SiC (No. 194) by PET-OMat-S (machine-learned potential) → relative energy vs. the P63mc polymorph 787.6 meV per atom